Simulation summary

PdV5 [Cmmm], under uniaxial strain of -2.25% in the [001] direction, other dimensions fixed
functional: DFT-r2SCAN
calculated E_gap: 0.00 eV